| crystal | case | method | remark | result |
|---|---|---|---|---|
| α-cristobalite SiO$_{2}$(101) at a single-silanol coverage of 4.9 groups/nm² | etch step (*O)3SiCl + HF(g) → (*O)2SiClF + *OH (HF breaking the Si-O back bond), 1.63 nm² cell | rev-vdW-DF2//r2SCAN+rVV10 | r2SCAN+rVV10 missed its lab check on barriers | reaction barrier measured from the adsorbed initial state 1.51 eV; energy of the transition state with respect to the infinitely separated reactants 0.91 eV; energy barrier for the reverse reaction 0.24 eV |
| Si(111) surface with each topmost Si atom bonded to one H atom | etch step (*Si)SiH2F + H2O(g) → *SiH + SiH2F(OH)(g) (H2O breaking the last Si-Si back bond), 1.15 nm² cell | HSE06-D3(BJ)//r2SCAN+rVV10 with a ωB97M-V cluster correction | r2SCAN+rVV10 missed its lab check on barriers | reaction barrier measured from the adsorbed initial state 1.25 eV; energy of the transition state with respect to the infinitely separated reactants 1.07 eV; energy barrier for the back reaction from the adsorbed product complex 2.17 eV; overall E$_{a}$ (max. rise from any state to a later one, incl. desorption) 1.25 eV |